{"compound": "Re2Cr", "space_group": "P-3m1, no. 164", "system": "+2.4% (10-10) biaxial strain, out-of-plane dimension fixed", "method": "r2SCAN meta-GGA", "DOS near EF (about ±0.2 eV) [states/eV per atom]": 1.042}
{"compound": "aluminium", "space_group": "Ia-3d, no. 230", "method": "DFT-LDA", "DOS near EF (about ±0.2 eV) [states/eV per atom]": 0.735}